DFT results

Formula, Case, Method, Remark, "log10 k_−1 (k_−1 in s⁻¹, reverse step, ZPE-corrected) at 125 °C", "log10 k_−1 (k_−1 in s⁻¹, reverse step, ZPE-corrected) at 400 °C"
vacant O site near the boundary between non-crystalline SiO2 and non-crystalline InGaZnO4, "2.2 Å into the amorphous InGaZnO4 from interface 1, total charge +1, reaction: H in the O vacancy → the vacancy + H on a nearby anion", HSE06 + transition-state theory with a kT/h prefactor, one path at one site in one model; an end point may not be fully relaxed; may include a change elsewhere in the stack; the products have a lower arrangement; not checked against measurements, -1.3, 4.8
regular Ga-O bond near the interface of amorphous SiO2 on β-Ga2O3(-201), "0.0 Å into the β-Ga2O3 from interface 1, total charge 0, reaction: Ga-O + H2 → Ga-H + H-O", RPBE + transition-state theory with a kT/h prefactor, one path at one site in one model; the bonds that change differ from those named; not checked against measurements, 1.3, 6.3
regular Si-O bond near the interface of SiO2 on the polar faces of 4H-SiC, "0.1 Å into the amorphous SiO2 from interface 1, the Si face, (0001), of 4H-SiC against SiO2, total charge 0, reaction: Si-O + H2 → Si-H + H-O", HSE06 + transition-state theory with a kT/h prefactor, one path at one site in one model; not checked against measurements, 4.8, 8.3
near-interfacial oxygen vacancy in the GeO2/Ge(001) system, "0.6 Å into the amorphous GeO2 from interface 1, total charge +1, reaction: among the atoms of Ge-H-Ge, a step that breaks Ge-H and forms Ge-Ge and O-H", HISS + transition-state theory with a kT/h prefactor, "one path at one site in one model; a more direct path may be much lower; an end point may not be fully relaxed; may include a change elsewhere in the stack; more than one step, with one saddle converged; the path dips below its end; the products have a lower arrangement; not checked against measurements", 0.2, 5.6
a regular Si-Si bond near the interface of SiO2 on Si0.75Ge0.25(001) strained to Si, "1.6 Å into the Si0.75Ge0.25 from interface 1, total charge +1, reaction: Si-H-Si → Si-Si + H on a nearby anion", HISS + transition-state theory with a kT/h prefactor, one path at one site in one model; the products have a lower arrangement; not checked against measurements, 1.0, 6.1
Ge dangling bond back-bonded to three Ge atoms near the HfO2/Ge(001) interface, "0.7 Å into the Ge from interface 2, the lower (001) face of Ge against HfO2, total charge 0, reaction: Ge• + H2 → Ge-H + H", HISS + transition-state theory with a kT/h prefactor, "one path at one site in one model; the released atom ends up bonded, not free; an end point may not be fully relaxed; may include a change elsewhere in the stack; more than one step, with one saddle converged; not checked against measurements", 6.3, 9.2
ordinary oxygen site in the vicinity of the interface of amorphous Al2O3 on amorphous InGa3Zn2O8, "3.9 Å into the amorphous InGa3Zn2O8 from interface 2, total charge +1, reaction: O-H → H on another O, sought towards the channel's middle", r²SCAN + transition-state theory with a kT/h prefactor, one path at one site in one model; not checked against measurements, 3.7, 7.7
"dangling bond on a Ga atom back-bonded to two As and one O, near the interface between Al2O3 and In0.5Ga0.5As(001) terminated by cations", "0.5 Å into the In0.5Ga0.5As from interface 2, the lower cation-terminated (001) face of In0.5Ga0.5As against Al2O3, total charge +1, reaction: Ga-H → bare Ga + H in a nearby bond", HISS + transition-state theory with a kT/h prefactor, one path at one site in one model; the bonds that change differ from those named; an end point may not be fully relaxed; the products have a lower arrangement; not checked against measurements, 8.9, 10.8
a Si dangling bond (backed by two Si and one O) near the interface of HfO2/SiO2 on Si(001), "0.6 Å into the Si from interface 1, the upper (001) face of Si against SiO2, total charge +1, reaction: Si-H + H on an anion → bare Si + H2", r²SCAN + transition-state theory with a kT/h prefactor, one path at one site in one model; the same calculation in HSE06 missed its lab check, 9.2, 10.9
SiO2 on a Si(110) substrate, "Si dangling bond (backed by three Si, a centre of the Pb family) near the interface, 0.9 Å into the Si from interface 1, total charge 0, reaction: Si• + H2O → Si-OH + H", HSE06 + transition-state theory with a kT/h prefactor, "one path at one site in one model; the bonds that change differ from those named; the released atom ends up bonded, not free; not checked against measurements", 2.1, 6.8
vacant O site near the boundary between non-crystalline Y2O3 and non-crystalline SiO2, "0.7 Å into the amorphous Y2O3 from interface 1, total charge +1, reaction: H in the O vacancy → the vacancy + H on a nearby anion", HISS + transition-state theory with a kT/h prefactor, one path at one site in one model; the products have a lower arrangement; not checked against measurements, 3.4, 7.5
Ge dangling bond backed by two Si and one Ge near the interface of SiO2 on relaxed Si0.5Ge0.5(001), "0.5 Å into the Si0.5Ge0.5 from interface 2, total charge 0, reaction: Ge• + H2 → Ge-H + H", RPBE + transition-state theory with a kT/h prefactor, "one path at one site in one model; the released atom ends up bonded, not free; the same calculation in HSE06 missed its lab check", 4.6, 8.3
"a Si dangling bond (backed by one Ge, one O and one Si) near the interface of HfO2/SiO2 on Si0.75Ge0.25(001) strained to Si", "0.6 Å into the Si0.75Ge0.25 from interface 1, the upper (001) face of Si0.75Ge0.25 against SiO2, total charge +1, reaction: Si-H + H on an anion → bare Si + H2", HISS + transition-state theory with a kT/h prefactor, one path at one site in one model; the same calculation in HSE06 missed its lab check, 9.1, 10.9
vacant O site near the boundary between non-crystalline HfO2 and non-crystalline InGaZn4O7, "6.7 Å into the amorphous InGaZn4O7 from interface 1, total charge +1, reaction: H in the O vacancy → the vacancy + H on a nearby anion", r²SCAN + transition-state theory with a kT/h prefactor, one path at one site in one model; the products have a lower arrangement; not checked against measurements, 9.0, 10.8
ordinary oxygen site in the vicinity of the interface of amorphous HfO2 on amorphous InGa3Zn2O8, "5.5 Å into the amorphous HfO2 from interface 2, total charge +1, reaction: O-H → H on another O, sought towards the channel's middle", HSE06 + transition-state theory with a kT/h prefactor, one path at one site in one model; not checked against measurements, 4.2, 8.0
vacant O site near the boundary between non-crystalline Al2O3 and non-crystalline InGaZn4O7, "6.7 Å into the amorphous InGaZn4O7 from interface 2, total charge +1, reaction: H in the O vacancy → the vacancy + H on a nearby anion", r²SCAN + transition-state theory with a kT/h prefactor, one path at one site in one model; the products have a lower arrangement; not checked against measurements, -4.4, 2.9